Calculations on chalcopyrite MgSiAs2 [I-42d] with DFT (PBEsol) (remark: doubtful) yield an average ε_∞ of 10.30 and a directionally averaged long-wavelength refractive index of 3.209.
With DFT (PBE), we obtain for the niobium vanadium oxide Nb₃VO₈ [#10] ((001) plane strained biaxially by -3%) a unit-cell parameter a of 4.685 Å, a cell length b of 2.895 Å, a c-axis lattice parameter of 10.00 Å, a crystal density of 5.601 g/cm3, a mean nearest-neighbor separation of 1.984 Å and a distance from vanadium to the closest atom in its first coordination shell of 1.990 Å.
Calculations on a sheet of HfSTe (+0.75% biaxial strain in its plane) with DFT (PBE) yield a strain energy per atom of 1.309 meV per atom and an average in-plane stress (tensile positive) of 0.735 N/m.
With PET-OMAD-S (machine-learned potential), we obtain for Cd₆SeSTe₄ [#143] a V/N of 31.5 Å³ per atom.
Calculations on the titanium niobium nitride Ti₅Nb₂N₇ [#12] (C2/m ordering, 38% unlike pairs) with GFN1-xTB (tight binding) yield a relative energy taking the C2/m atomic ordering with 48% unlike-species pairs as zero of 4.808 meV per atom.
With PET-OMAD-S (machine-learned potential), we obtain for a 2D sheet of WPCl (biaxially strained in plane by +2%) a wavenumber of the lowest-lying optical phonon at the Brillouin zone centre (negative if imaginary) of 197.2 cm-1.
With r2SCAN+SOC, we obtain for ordered W₀.₅Mo₀.₅ [#166] (pressure: 6 GPa) (remark: doubtful: the k-mesh, or the interpolation on it, may be too coarse) a mean density of states in a window of roughly ±0.2 eV centred on E_F of 0.694 states/eV per atom and an average Fermi velocity of 6.788 10⁵ m/s.
Calculations on antifluorite Rb₂Se [#225] (+2.4% biaxial strain in (110), no Poisson relaxation) with DFT (PBE) (remark: without LO-TO splitting) yield an ω_max(Γ) of 87 cm-1.
With rev-vdW-DF2, we obtain for Cs2Pb2ClBr5 [Fmm2] a harmonic average of the effective mass of holes over crystal directions of 0.229 m0.
Calculations on the cobalt palladium nickel germanide CoPdNi₂Ge₄ [#6] with DFT (PBE) (remark: doubtful: it includes the strain energy of another functional's geometry) yield a formation energy per atom of -0.28 eV per atom.
Calculations on Al2InGaO6 [R3] (+0.8% uniaxial strain along [11-20]) with DFT (PBEsol) yield an electron effective mass of 0.30 m0.
Calculations on NaLiCr3O7 [Pm] with r2SCAN meta-GGA yield a net magnetization of 0.50 μB/atom.
Calculations on ordered CuAl₀.₅Ga₀.₅O₂ [#164] with TPSS (remark: doubtful) yield a harmonic average of the effective mass of holes over crystal directions of 3.391 m0.
Calculations on the titanium carbide Ti₃C₂ [#160] ((0001) plane strained biaxially by +1%) with DFT (PBE) yield a unit-cell parameter a of 3.123 Å, a c-axis lattice parameter of 21.94 Å, a crystal density of 4.505 g/cm3, a mean nearest-neighbor separation of 2.106 Å, a distance from titanium to the closest atom in its first coordination shell of 2.067 Å and a maximum first-shell Ti–neighbour separation r_max of 2.229 Å.
With optB88-vdW, we obtain for ZrHfO4 [I-4m2] (remark: doubtful) a harmonic average of the effective mass of holes over crystal directions of 2.087 m0.
With DFT (PBEsol), we obtain for a sheet of W2Se3O a theoretical E_g of 1.34 eV.
With DFT-LDA, we obtain for a sheet of YZrCl2 (+3.6% biaxial strain in its plane) a theoretical E_g of 0.00 eV.
Calculations on Ag2In [Pmm2] (-1.2% biaxial strain in the (100) plane) with DFT (PBE) yield a maximum first-shell In–neighbour separation r_max of 3.492 Å and an out-of-plane strain ε_⊥ for the (100) orientation of 1.350 %.
With DFT (PBE), we obtain for ordered Na₀.₅Li₀.₅TaO₂ [#164] a theoretical lowest direct bandgap of 1.646 eV.
With Vashishta (force field), we obtain for 2H-SiC ((0001) plane strained biaxially by -1.5%) a wavenumber of the lowest-lying optical phonon at the Brillouin zone centre (negative if imaginary) of 256.1 cm-1.
With PBE+D3(BJ), we obtain for GaSbSe2Te [R3m] a V/N of 25.4 Å³ per atom.
With HSE06@PBE, we obtain for the tungsten molybdenum sulfide WMo₂S₆ [#8] (uniaxial [010] strain of +0.75%) a theoretical lowest direct bandgap of 1.786 eV.
With DFT (PBE), we obtain for the chromium manganese telluride CrMnTe₂ [#123] a formation energy per atom of -0.02 eV per atom.
With r2SCAN+D3(BJ), we obtain for Ag5PS4I2 [Amm2] (+2% biaxial strain in the (001) plane) a strain energy per atom of 2.733 meV per atom and a mean in-plane stress (negative in compression) of 0.929 GPa.